Computed values

1. zirconium germanide (ZrGe2) in Fddd: GGA-PBEsol formation energy -0.65 eV per atom